DFT results

compound, space group, case, functional, remark, result
CoMnP, "P-62m, hexagonal", "+1.5% uniaxial deformation along [1-100], cell otherwise fixed", PBEsol, -, mean distance to the nearest neighbour 2.254 Å; shortest distance from Co to its first shell of neighbours 2.189 Å; longest distance from Co to its first shell of neighbours 2.257 Å
NiIn2SnO6, "P-6m2, hexagonal", "ε_biax = +3.6% in the (0001) plane, all other strains zero", PBEsol, -, mean distance to the nearest neighbour 2.035 Å; shortest distance from In to its first shell of neighbours 2.208 Å; longest distance from In to its first shell of neighbours 2.546 Å
GeSi2O6, "C2/c, monoclinic", using the TiSi2O6 cell parameters, PBE, -, mean distance to the nearest neighbour 1.668 Å; mean distance from the Ge site to its 6 nearest neighbours 1.983 Å
InAl2As3, P3m1, "-3% biaxial strain in the (0001) plane, other dimensions held", r2SCAN, -, mean distance to the nearest neighbour 2.443 Å; shortest distance from In to its first shell of neighbours 2.535 Å; longest distance from In to its first shell of neighbours 2.599 Å
Co2PtPd, Pmmm, "+1.5% biaxial strain in the (001) plane, other dimensions held", PBEsol, -, mean distance to the nearest neighbour 2.620 Å; shortest distance from Pd to its first shell of neighbours 2.641 Å; longest distance from Pd to its first shell of neighbours 2.679 Å
Sn2CdO3, "Cmme, orthorhombic", using the Sn2ZnO3 cell parameters, rev-vdW-DF2, -, mean distance to the nearest neighbour 2.196 Å; mean distance from the Cd site to its 4 nearest neighbours 2.259 Å
ordered Cd0.25Zn0.75S, "P3m1, trigonal", "+2.4% uniaxial deformation along [0001], cell otherwise fixed", PBE, -, mean distance to the nearest neighbour 2.407 Å; shortest distance from Cd to its first shell of neighbours 2.521 Å; longest distance from Cd to its first shell of neighbours 2.591 Å
alpha-trizinc diphosphide, -, "ε_biax = +1.6% in the (001) plane, all other strains zero", PBE, -, mean distance to the nearest neighbour 2.381 Å; shortest distance from Zn to its first shell of neighbours 2.353 Å; longest distance from Zn to its first shell of neighbours 2.666 Å
GeSb2S4, R3m, "+1.5% biaxial strain in the (0001) plane, other dimensions held", rev-vdW-DF2, -, mean distance to the nearest neighbour 2.677 Å; shortest distance from Sb to its first shell of neighbours 2.679 Å; longest distance from Sb to its first shell of neighbours 2.931 Å
LiPd2Zn, "Fm-3m, cubic", using the LiPd2Sn cell parameters, PBE, -, mean distance to the nearest neighbour 2.750 Å; mean distance from the Zn site to its 8 nearest neighbours 2.750 Å
Mg6SeTe5, P3m1, +5.4% shear strain between [1-100] and [0001], PBE, -, mean distance to the nearest neighbour 2.750 Å; shortest distance from Mg to its first shell of neighbours 2.588 Å; longest distance from Mg to its first shell of neighbours 2.825 Å
ordered Si0.5Ge0.25Sn0.25, "R3m, rhombohedral", strained +3% in shear between [11-20] and [0001], PBEsol, -, mean distance to the nearest neighbour 2.446 Å; shortest distance from Si to its first shell of neighbours 2.397 Å; longest distance from Si to its first shell of neighbours 2.594 Å
NaVS3, "R3c, rhombohedral", using the NaNbS3 cell parameters, PBEsol, -, mean distance to the nearest neighbour 2.292 Å; mean distance from the V site to its 6 nearest neighbours 2.442 Å
SrSnSe3, "P6_3/mmc, hexagonal", using the SrSnS3 cell parameters, PBEsol, -, mean distance to the nearest neighbour 2.794 Å; mean distance from the Se site to its 2 nearest neighbours 2.653 Å
MnRu2CoGe2, P3m1, on the lattice of MnFe2CoGe2, PBEsol, -, mean distance to the nearest neighbour 2.402 Å; mean distance from the Ru site to its 14 nearest neighbours 2.624 Å
W3O5Se4, "Amm2, orthorhombic", using the W3O5S4 cell parameters, rev-vdW-DF2, -, mean distance to the nearest neighbour 2.027 Å; mean distance from the Se site to its first shell of neighbours 2.400 Å
Hg3AsSe4I, "P6_3mc, hexagonal", strained +1.12% in shear between [1-100] and [11-20], PBE+D3(BJ), -, mean distance to the nearest neighbour 2.596 Å; shortest distance from Se to its first shell of neighbours 2.439 Å; longest distance from Se to its first shell of neighbours 2.689 Å
ordered Si2.5Ge0.5N4, "Pm, monoclinic", "ε_biax = +3% in the (001) plane, all other strains zero", PBE, -, mean distance to the nearest neighbour 1.776 Å; shortest distance from Si to its first shell of neighbours 1.743 Å; longest distance from Si to its first shell of neighbours 1.811 Å
Rb2TeBrF6, "Fm-3m, cubic", using the Cs2TeBrF6 cell parameters, r2SCAN, -, mean distance to the nearest neighbour 2.411 Å; mean distance from the Rb site to its 12 nearest neighbours 3.553 Å
MoSeS, P-3m1, "-1.5% uniaxial strain along [11-20], other dimensions held", r2SCAN+D3(BJ), -, mean distance to the nearest neighbour 2.455 Å; shortest distance from Se to its first shell of neighbours 2.505 Å; longest distance from Se to its first shell of neighbours 2.514 Å
In5GaAsP2Sb3, "Pm, monoclinic", strained +5.4% in shear between [010] and [001], PBEsol, -, mean distance to the nearest neighbour 2.601 Å; shortest distance from As to its first shell of neighbours 2.627 Å; longest distance from As to its first shell of neighbours 2.667 Å
Cd2Bi2Te5, "P-3m1, trigonal", "+1.5% uniaxial deformation along [1-100], cell otherwise fixed", rev-vdW-DF2, -, mean distance to the nearest neighbour 2.989 Å; shortest distance from Cd to its first shell of neighbours 2.778 Å; longest distance from Cd to its first shell of neighbours 2.779 Å
2H-stannic sulfide, -, strained +4.5% in shear between [11-20] and [1-100], PBE+D3(BJ), -, mean distance to the nearest neighbour 2.553 Å; shortest distance from S to its first shell of neighbours 2.553 Å; longest distance from S to its first shell of neighbours 2.613 Å
CuNiF4, "Cmmm, orthorhombic", "+3% uniaxial deformation along [100], cell otherwise fixed", PBE, doubtful, mean distance to the nearest neighbour 2.043 Å; shortest distance from F to its first shell of neighbours 2.028 Å; longest distance from F to its first shell of neighbours 2.099 Å
Co4HfZrSi4, Cmmm, +5.4% shear strain between [010] and [100], PBEsol, -, mean distance to the nearest neighbour 2.318 Å; shortest distance from Si to its first shell of neighbours 2.200 Å; longest distance from Si to its first shell of neighbours 2.334 Å
Zr2VWTe8, -, 2D form, PBEsol, not the ground state, mean distance to the nearest neighbour 2.755 Å; height between the outermost atoms 3.716 Å; lattice constant a 7.385 Å; lattice constant b 12.71 Å; mean distance from the Te site to its 3 nearest neighbours 2.793 Å
CoO (cobaltous oxide), "P6_3/mmc, hexagonal", using the FeO cell parameters, PBE, -, mean distance to the nearest neighbour 2.141 Å; mean distance from the Co site to its 6 nearest neighbours 2.141 Å
Na2WO4, Fd-3m, "-4.5% uniaxial strain along [111], other dimensions held", PBEsol, -, mean distance to the nearest neighbour 1.934 Å; shortest distance from W to its first shell of neighbours 1.781 Å; longest distance from W to its first shell of neighbours 1.784 Å
Cs2Pb2Cl5Br, "Cmmm, orthorhombic", strained +4.5% in shear between [010] and [100], PBEsol, -, mean distance to the nearest neighbour 2.977 Å; shortest distance from Cl to its first shell of neighbours 2.806 Å; longest distance from Cl to its first shell of neighbours 2.836 Å
Al2O3, Pna21, +1.5% shear strain between [001] and [010], PBE, -, mean distance to the nearest neighbour 1.814 Å; shortest distance from O to its first shell of neighbours 1.757 Å; longest distance from O to its first shell of neighbours 2.310 Å
ordered Ba0.5Ca0.5F2, "R-3m, rhombohedral", using the SrCaF4 cell parameters, PBE, -, mean distance to the nearest neighbour 2.374 Å; mean distance from the Ba site to its 8 nearest neighbours 2.571 Å
In2NP, "P3m1, trigonal", strained +1.5% in shear between [11-20] and [0001], PBEsol, -, mean distance to the nearest neighbour 2.265 Å; shortest distance from In to its first shell of neighbours 2.164 Å; longest distance from In to its first shell of neighbours 2.550 Å